{"formula": "monoclinic HfO2", "sg": "P21/c", "case": "Si on Hf's site next to Y on Hf's site, in its lowest form at each charge", "xc": "DD-r2SCAN", "remark": "not checked against measurements", "charge-state -1 relaxation volume, Fermi level pinned to the valence band edge [Å3]": 11.6, "relaxation volume for q = -1, EF at the CBM [Å3]": 10.3, "strain derivative of the defect formation energy, dE_f/dε, for biaxial tension in the (001) plane, q = -1, EF at the VBM [meV/%]": -15, "dE^f/dε under [100] uniaxial tension, charge state -1, EF = EV [meV/%]": -68}
{"formula": "4H-SiC", "case": "nitrogen–beryllium complex (N_{C}–Be_{Si}), in its lowest form at each charge", "xc": "HSE", "remark": "not checked against measurements", "charge-state -1 relaxation volume, Fermi level pinned to the valence band edge [Å3]": -3.8, "relaxation volume for q = -1, EF at the CBM [Å3]": -4.1, "strain derivative of the defect formation energy, dE_f/dε, for biaxial tension in the (001) plane, q = -1, EF at the VBM [meV/%]": 149, "dE^f/dε under [100] uniaxial tension, charge state -1, EF = EV [meV/%]": 59}
{"formula": "alpha-Al₂O₃", "case": "cobalt interstitial defect, in the lowest form on its migration path", "xc": "GGA-PBEsol", "remark": "not checked against measurements", "charge-state +3 relaxation volume, Fermi level pinned to the valence band edge [Å3]": 12.4, "relaxation volume for q = +3, EF at the CBM [Å3]": 37.0}